Computed values

| Formula | Space group | Method | Remark | Energy relative to the R-3m phase [meV/atom] |
|---|---|---|---|---|
| ordered Sn0.5Ge0.5 | P6_3mc | LDA | doubtful: it includes the strain energy of another functional's geometry | -65.07 |